Simulation summary

formula	symmetry	system	functional	result
cubic Ag (silver)	No. 225	zirconium replacing silver at the intrinsic stacking fault on the (111) plane	r2SCAN (VASP)	relaxation volume (far from the fault) 5.0 Å³
tetragonal Ta2Si (ditantalum silicide)	No. 140	oxygen at an interstitial site	DFT-r2SCAN	relaxation volume (192-site supercell) 8.2 Å³; distance from the defect atom to the nearest Ta atom 2.00 Å; Bader charge of the O defect atom -1.36 e